Formula	System	Functional	Remark	Result
hydroxylated wurtzite ZnO(0001), with 5.6 bridging OH per nm²	reaction O-H* + SiH(NMe2)3 → O-SiH(NMe2)2* + HNMe2 (first ligand exchange), 1.08 nm² cell	r2SCAN+rVV10	this method missed its lab check on barriers; a higher saddle may lie on the way; the polar slab has an unscreened field	energy barrier measured from the adsorbed state 0.81 eV; E_TS − E(separated reactants) -0.55 eV; energy barrier of the reverse surface reaction, from adsorbed products 0.16 eV; max(E_j − E_i) over all states i and later states j of the reaction path, including the desorbed state 1.34 eV
otherwise H-covered Si(111)	reaction H2O(g) → OH* + H* (dissociative adsorption) at two neighbouring top atoms (bare Si and bare Si), 1.15 nm² cell	HSE06-D3(BJ)//r2SCAN+rVV10	r2SCAN+rVV10 missed its lab check on barriers; a lower path may exist	energy barrier measured from the adsorbed state 0.09 eV; E_TS − E(separated reactants) -0.68 eV; energy barrier of the reverse step 2.11 eV
H-saturated 4H-SiC(0001) with single-bilayer steps	reaction H(g) + H* → H2(g) (abstraction by a radical) at a surface C atom at a step's edge, cell cross-section 2.62 nm² parallel to the surface	ωB97M-V//r2SCAN+rVV10 with a CCSD(T) cluster correction	r2SCAN+rVV10 missed its lab check on barriers	energy barrier measured from the adsorbed state 0.40 eV; E_TS − E(separated reactants) 0.41 eV; energy barrier of the reverse surface reaction, from adsorbed products 0.54 eV; max(E_j − E_i) over all states i and later states j of the reaction path, including the desorbed state 0.41 eV
amorphous Si3N4 with surface densities of 4.3 NH2 and 4.3 NH per nm²	reaction N-H* + MoCl5 → N-MoCl4* + HCl at a full inhibitor layer of butylamine (bound by BuNH2 → C4H11N*; 1.7 per nm²), cell footprint 1.16 nm²	HSE06-D3(BJ)//r2SCAN+rVV10	not checked against measurements; an unconfirmed saddle; its edge-sharing tetrahedra may be unusually reactive; its electronic state is in doubt; one patch of a glass that a learned potential made; the slab has a lower form	reaction barrier from the adsorbed state 0.85 eV
hydroxylated α-cristobalite SiO2(101) with 4.9 single silanols per nm²	reaction Hf-O-H* + Zr(NMe2)4 → Hf-O-Zr(NMe2)3* + HNMe2 (next cycle's ligand exchange; following O-H* + HfCl4 → O-HfCl3* + HCl and then O-HfCl3* + H2O → O-HfCl2(OH)* + HCl and then O-HfCl2(OH)* + H2O → O-HfCl(OH)2* + HCl and then O-HfCl(OH)2* + H2O → O-Hf(OH)3* + HCl; the grafted Hf is bonded to one O and one OH of the surface), cell cross-section 1.63 nm² parallel to the surface	rev-vdW-DF2//r2SCAN+rVV10	r2SCAN+rVV10 missed its lab check on barriers	energy barrier measured from the adsorbed state 0.14 eV; E_TS − E(separated reactants) -1.67 eV; energy barrier of the reverse surface reaction, from adsorbed products 0.94 eV; max(E_j − E_i) over all states i and later states j of the reaction path, including the desorbed state 1.25 eV
Cu(111) (clean surface)	reaction CoCp2 → C10H9Co* + H* (by C-H scission; CoCp2 = bis(cyclopentadienyl)cobalt), cell footprint 0.88 nm²	optB88-vdW//r2SCAN+rVV10	r2SCAN+rVV10 missed its lab check on barriers	reaction barrier from the adsorbed state 1.15 eV; energy of the transition state with respect to the separated reactants 0.01 eV
monoclinic HfO2(001) after amination, with 3.8 bridging NH2 and 3.8 bridging OH per nm²	etch step *Hf + *NH2 + HF(g) + NH3(g) → *Hf-F + NH3(g) + NH3(g) (HF turning NH2 into NH3, with NH3 as the proton's relay), simulation cell with a 1.06 nm² cross-section parallel to the surface	HSE06-D3(BJ)//r2SCAN+rVV10	not checked against measurements; a lower path may exist; the surface is metastable, as it has a lower form	energy barrier from the adsorbed state 0.08 eV; E_TS − E_separated reactants -1.16 eV; transition-state energy relative to the adsorbed products 0.67 eV
Mo(110)-(2×1)-O surface (0.5 ML, threefold hollow sites)	reaction H2 → H* + H* (dissociative adsorption), cell cross-section 1.12 nm² parallel to the surface	r2SCAN+rVV10	this method missed its lab check on barriers	energy barrier measured from the adsorbed state 0.01 eV; E_TS − E(separated reactants) -0.10 eV; energy barrier of the reverse step 0.84 eV; energetic span δE, max(E_j − E_i) with state j after state i 0.01 eV
bare W(110)	reaction BuNH2 → C4H10N* + H* (by N-H scission; BuNH2 = butylamine), 1.13 nm² cell	optB88-vdW//r2SCAN+rVV10	r2SCAN+rVV10 missed its lab check on barriers	reaction barrier from the adsorbed state 0.95 eV; energy of the transition state with respect to the separated reactants -0.69 eV
α-AlF3(01-12) with one added AlF3 unit	ligand transfer F* + SiHCl(CH3)2 → H* + SiFCl(CH3)2, which hands H to the added Al atom (originally bonded to 5 F), 1.92 nm² cell	r2SCAN+rVV10	this method missed its lab check on barriers; a lower path may exist; the barrier may be largely the molecule's release from another site	energy barrier from the adsorbed state 1.98 eV; E_TS − E_separated reactants 0.91 eV; transition-state energy relative to the adsorbed products 1.98 eV; largest cumulative energy rise from any state to a later one on the reaction and desorption pathway 1.98 eV
OH-terminated amorphous Ta2O5 (4.7 OH nm⁻²)	reaction O-H* + HfCp2Me2 → O-Hf(C5H5)2Me* + CH4 (HfCp2Me2 = bis(cyclopentadienyl)dimethylhafnium), cell footprint 1.27 nm²	HSE06-D3(BJ)//r2SCAN+rVV10	r2SCAN+rVV10 missed its lab check on barriers; one patch of a glass that a learned potential made; the saddle covers only part of the step; the slab has a lower form	reaction barrier from the adsorbed state 0.46 eV; energy of the transition state with respect to the separated reactants -1.12 eV
clean (100)-oriented TiN surface	reaction Si(nPr)Cl3 → SiC3H7Cl2* + Cl* (Si(nPr)Cl3 = trichloro(propyl)silane), cell footprint 1.16 nm²	optB88-vdW//r2SCAN+rVV10	r2SCAN+rVV10 missed its lab check on barriers; its electronic state is in doubt	reaction barrier from the adsorbed state 1.25 eV; energy of the transition state with respect to the separated reactants -0.56 eV
clean Ge(001)-(2×1) apart from the reaction site	reaction SiH3* → SiH2* + H* (decomposition of an adsorbed fragment; the group's H moves to a surface Ge atom that is bonded to its site, and its Si atom bonds to a surface Ge atom that is bonded to its site) at neighbouring atoms of two dimers in one row (Ge-SiH3 and Ge-H), cell cross-section 2.56 nm² parallel to the surface	RPBE//r2SCAN+rVV10	r2SCAN+rVV10 missed its lab check on barriers; a state with two lone dangling bonds may have a lower, spin-polarized form	reaction barrier 0.76 eV; energy barrier of the reverse step 0.26 eV
hydroxylated α-Al2O3(0001), with 15.3 bridging OH per nm²	reaction O-H* + O-SiH3* → (O)2SiH2* + H2 (later ligand exchange; following O-H* + SiH3(NiPr2) → O-SiH3* + HNiPr2; the grafted Si is bonded to one O of the surface), 1.37 nm² cell	HSE06-D3(BJ)//r2SCAN+rVV10	r2SCAN+rVV10 missed its lab check on barriers	reaction barrier 1.37 eV; energy barrier of the reverse surface reaction, from adsorbed products 1.70 eV
Cu2O(100) with 5.6 bridging OH/nm² (model of native copper oxide)	reaction O-H* + MoF6 → O-MoF5* + HF, cell footprint 1.43 nm²	r2SCAN+rVV10	this method missed its lab check on barriers; a spin crossing wasn't calculated; a structure isn't fully relaxed; an electron probably moves on adsorption; the adsorbed molecule is an ion	reaction barrier from the adsorbed state 0.80 eV
bare C54-TiSi2(001)	reaction HfI4 → HfI3* + I*, 1.57 nm² cell	r2SCAN+rVV10	this method missed its lab check on barriers; other bonds change too; the saddle may be that of another motion; the slab has a lower form	reaction barrier from the adsorbed state 0.57 eV; energy of the transition state with respect to the separated reactants -4.28 eV